r2SCAN meta-GGA run on α-MoB2 finished: density of states within about 0.4 eV of the Fermi level = 0.471 states/eV per atom
HSE06 hybrid DFT run on Al2GaCu5 (#139), (100) face, 8.4 Å thin film (remark: doubtful) finished: work function = 4.64 eV
DFT (PBEsol) run on AlScO3 perovskite (#62), S substitutional on O (S_O) (site 2 of 2), substituted fraction x = 1/24 (remark: doubtful: the cell isn't fully relaxed) finished: substitution energy = 5.52 eV
DFT-LDA run on LaSeCl (#62), (100) face, 11.3 Å thin film finished: electron affinity = 4.75 eV